{"compound": "Pt6Ag2Zn", "space_group": "Fmmm", "system": "+3.6% biaxial strain in the (001) plane, other dimensions held", "method": "PET-OMAD-S (machine-learned potential)", "E_strained − E_unstrained [meV atom⁻¹]": 50.07, "mean in-plane stress σ_∥ (positive = tensile) [GPa]": 13.37}
{"compound": "ordered Ga0.2In0.8As0.4Sb0.6", "space_group": "I-4m2", "system": "+3% uniaxial strain along [100]", "method": "r2SCAN", "E_strained − E_unstrained [meV atom⁻¹]": 5.526, "uniaxial stress (tension positive) [GPa]": 1.911}
{"compound": "Sc4FeAl3", "space_group": "P4/mmm", "system": "+2.4% biaxial strain in the (001) plane", "method": "OFR2", "remark": "doubtful", "E_strained − E_unstrained [meV atom⁻¹]": 6.708}
{"compound": "MgPb3S2SeTe", "space_group": "I4mm", "system": "+1.6% uniaxial strain along [110]", "method": "CHGNet 0.3.0 (machine-learned potential)", "E_strained − E_unstrained [meV atom⁻¹]": 0.376, "uniaxial stress (tension positive) [GPa]": 0.262}